Task: estimate the PBEsol result for Mn at the Σ3 (112)[1-10] symmetric tilt grain boundary in fcc Ir (substituting for Ir, 1.38 solute atoms per nm²).
Answer: manganese solute magnetic moment 2.61 μB

Q: What does LDA give for Mn solute at the bcc Mo Σ7 (321)[-111] STGB (substitutional at Mo site, 1.08 solute atoms/nm²) (remark: the functionals differ on the solute's moment)?
A: The manganese solute magnetic moment is 0.00 μB.